Crystal & Symmetry & System & Theory & Remark & Result & lab value \\
\hline
ZnMoO4 & I41/a & - & GLLB-SC & - & computed smallest direct gap 3.533 eV & ZnMoO4 (wolframite, P2/c): band gap = 3.22 eV \\
tetragonal AuK2NaO & P4/mmm, #123 & - & HSE & - & computed smallest direct gap 1.891 eV & - \\
LuIn4GaN6 & C2/m & - & GGA-PBEsol & doubtful: the gap is so narrow that the bands may be crossed or inverted & computed smallest direct gap 0.121 eV & - \\
rhombohedral AgI6InNaY & R3, #146 & (0001) in-plane biaxial strain of +2% & GLLB-SC & - & computed smallest direct gap 3.904 eV & - \\
trigonal La3LuO6 & P3m1, #156 & uniaxial [0001] strain of +2.4% & HSE & - & computed smallest direct gap 5.492 eV & - \\
orthorhombic CdHgSeTe & Pmm2, #25 & - & HSE & - & computed smallest direct gap 0.517 eV & - \\
trigonal CdCl6KTl & P312, #149 & - & GW (G₀W₀@HSE06) & - & computed smallest direct gap 5.265 eV & - \\
HfTiSi2C4 & P3m1 & - & HSE & - & computed smallest direct gap 1.835 eV; hole mass (harmonic mean over directions) 1.820 m_e & - \\
orthorhombic CdMg2O8Pt2Zn & Imm2, #44 & - & PBE0 & - & computed smallest direct gap 3.492 eV & - \\
MgY2HfO6 & R-3 & - & HISS & - & computed smallest direct gap 6.941 eV & - \\
rhombohedral As2BGa & R3m, #160 & at 7.5 GPa & AM05 & doubtful: the gap is so narrow that the bands may be crossed or inverted & computed smallest direct gap 0.593 eV & - \\
cubic CdH6IrNa & F-43m, #216 & - & DSH & - & computed smallest direct gap 6.043 eV & - \\
rhombohedral As2BrISr4 & R-3m, #166 & - & HSE & - & computed smallest direct gap 2.221 eV & - \\
monoclinic AlAsGa3P3 & Cm, #8 & - & TASK & - & computed smallest direct gap 2.491 eV & - \\
rhombohedral In2O6Zn3 & R3m, #160 & - & RS-DDH & - & computed smallest direct gap 2.697 eV & In2O6Zn3 (lamellar, wurtzite-type ZnO slabs interspersed with InO3 lamella, R-3m): band gap = 2.6 eV \\
monoclinic GaInN4Sc2 & P2/m, #10 & (001) in-plane biaxial strain of +2.4% & HSE & - & computed smallest direct gap 3.024 eV & - \\
monoclinic AgO2Sr & C2/m, #12 & uniaxial [001] strain of -1.2% & GGA-PBEsol & - & computed smallest direct gap 0.861 eV & - \\
trigonal Al2InN3 & P-3m1, #164 & - & LAK & - & computed smallest direct gap 3.823 eV & - \\
monoclinic HfSe6Sn2 & C2/m, #12 & - & HSE06+D3(BJ) & - & computed smallest direct gap 1.134 eV & - \\
SnS2 & Fd-3m & +1.8% shear strain between [001] and [110] & HSE & - & computed smallest direct gap 2.161 eV & unstrained SnS2 (CdI2 type, P-3m1): smallest direct gap = 2.88 eV (single crystal, forbidden direct transitions, optical absorption) \\
rhombohedral BrF2Rb & R-3m, #166 & at the lattice parameters of KBrF2 & HSE & doubtful: a control may not isolate what it is meant to, or may not be quite as described & computed smallest direct gap 4.637 eV & - \\
rhombohedral Al4As3GaSb2 & R3m, #160 & - & HSE & - & computed smallest direct gap 1.197 eV; hole mass (harmonic mean over directions) 0.200 m_e & - \\
triclinic CdMgSe3Zn & P1, #1 & - & DD-r2SCANH & - & computed smallest direct gap 3.078 eV & - \\
trigonal GaInPSb & P3m1, #156 & - & HISS & - & computed smallest direct gap 0.945 eV & - \\